Q: What does DFT-r2SCAN give for interstitial Mg in wurtzite AlN in P63mc (neutral)?
A: The on-site force constant of Mg along the softest direction is 12.5 eV/Å², the on-site force constant of Mg along the intermediate principal axis is 13.4 eV/Å² and the largest eigenvalue of the on-site force-constant matrix of Mg is 19.1 eV/Å².